First-principles data

Ca2Pd3AgSb4 in P-4m2, neutral Ca vacancy, 30-atom cell, from the pure elements by r2SCAN+SOC (remark: doubtful: it includes the strain energy of another functional's geometry) -> ΔEf 3.37 eV
LaGe in Cmcm, (100) surface, 4.5 Å film by DFT-PBEsol -> density of states N(E) averaged over approximately EF ± 0.2 eV 0.616 states/eV per atom